Calculated properties

ωB97M-V//ωB97X-D3(BJ) gives gaseous V(NMe2)⁺ (cation of: (dimethylamido)vanadium) a ground-state multiplicity of 4. HSE06 ΔSCF on r2SCAN+rVV10 geometries predicts that a surface O atom (bonded to H and Hf, and to Hf of the adsorbate; accepting an H bond from O; 1.7 Å below the adsorbate-free surface's top heavy atom) beside the adsorbed product of the step O-H* + Hf(NMe2)4 → O-Hf(NMe2)3* + HNMe2 on amorphous HfO2 with 6.7 OH per nm² (coverage 0.84 per nm²) (remark: its lab check passed, but had no case like this; one small patch, and a learned potential made the glass; the product may have lower forms) has an E_B(O 1s) (adsorbate-free surface E_vac = 0, calibrated to one experimental line) of 536.29 eV and an O 1s core-level shift with respect to the substrate line of 1.94 eV. HSE06 hybrid DFT predicts that Ge on In's site in ZnInGaO4 (R3m) (ordered model, charge +1) (remark: its small supercell probably lowers the symmetry) has an on-site spring constant k_min of germanium in the most compliant direction of 17.2 eV/Å², an on-site force constant of Ge along the intermediate principal axis of 23.3 eV/Å² and a maximum principal value of the onsite force-constant tensor Φ_ii of the germanium atom of 23.3 eV/Å². optB88-vdW//r2SCAN+rVV10 gives (cyclopentadienyl)tris(dimethylamido)hafnium adsorbed on a full inhibitor layer of butanoic acid (bound by nPrCOOH + NH2* → C4H7O2* + NH3; 4.3 per nm²) on a-Si₃N₄ surface bearing 4.3 NH₂ groups and 4.3 NH groups per nm² (lateral cell area: 1.16 nm²) (remark: not checked against measurements; one patch of a glass that a learned potential made; the slab has a lower form) an adsorption energy for molecular (undissociated) adsorption, negative if favorable of -1.17 eV.